Simulation summary

| Formula | Symmetry | System | Theory | Largest local magnetic moment (spin contribution) [μB] |
|---|---|---|---|---|
| MnZnSe2 | P-3m1, #164 | - | optB88-vdW | 4.490 |
| YDy3Ni4Sb4 | P-43m, #215 | under an applied pressure of 12 GPa | HSEsol | 5.014 |
| Mn2Au3Ni3 | P-4m2, #115 | lattice parameters set to Mn2Pd3Ni3 values | LDA | 3.556 |
| GdAl3C3 | P6_3/mmc, #194 | - | PBE+U | 6.880 |